Computed values

compound & space group & theory & result \\
\hline
Ti6PdN4 & #63 & r2SCAN & interband contribution to ε_2 at 3 eV 10; interband contribution to ε_2 at 5 eV 8.2 \\
Al3Pd12Sb & #123 & r2SCAN & interband contribution to ε_2 at 3 eV 13; interband contribution to ε_2 at 5 eV 5.9 \\
GaV12As3 & #47 & r2SCAN & interband contribution to ε_2 at 3 eV 22; interband contribution to ε_2 at 5 eV 9.5 \\
Nb2AuAgSe4 & #164 & r2SCAN & interband contribution to ε_2 at 0.5 eV 0.07; interband contribution to ε_2 at 0.75 eV 6.0; interband contribution to ε_2 at 1 eV 11; interband contribution to ε_2 at 1.25 eV 11; interband contribution to ε_2 at 1.5 eV 13; interband contribution to ε_2 at 2 eV 9.5 \\
Al2Ga9In3 & #71 & r2SCAN & interband contribution to ε_2 at 0.5 eV 225; interband contribution to ε_2 at 0.75 eV 143; interband contribution to ε_2 at 1 eV 113; interband contribution to ε_2 at 1.25 eV 91; interband contribution to ε_2 at 1.5 eV 64; interband contribution to ε_2 at 2 eV 28 \\
Rh3Ta2Mg & #123 & r2SCAN & interband contribution to ε_2 at 3 eV 15; interband contribution to ε_2 at 5 eV 12 \\
YIrAl4 & Pmma & r2SCAN & interband contribution to ε_2 at 3 eV 18; interband contribution to ε_2 at 5 eV 9.0 \\
Zn2PdMgSr & #44 & r2SCAN & interband contribution to ε_2 at 0.5 eV 94; interband contribution to ε_2 at 0.75 eV 66; interband contribution to ε_2 at 1 eV 43; interband contribution to ε_2 at 1.25 eV 28; interband contribution to ε_2 at 1.5 eV 22; interband contribution to ε_2 at 2 eV 9.6 \\